We ran DFT-HSE06 on a near-interface V_O for SiO2 on polar 4H-SiC faces, model 3 (2.3 Å into the amorphous SiO2 from interface 2, the C face, (000-1), of 4H-SiC against SiO2, at a site bonded to 2 Si) (remark: one site in one model; one charge is only metastable; this method missed its lab check) and found that its transition level above valence band of 4H-SiC (+2/0) is -0.30 eV, its transition level below conduction band of 4H-SiC (+2/0) is 3.44 eV, its transition level above valence band of amorphous SiO2 (+2/0) is 2.27 eV, its transition level below conduction band of amorphous SiO2 (+2/0) is 5.20 eV, its transition level above valence band of 4H-SiC (+1/0) is -0.71 eV and its transition level below conduction band of 4H-SiC (+1/0) is 3.84 eV.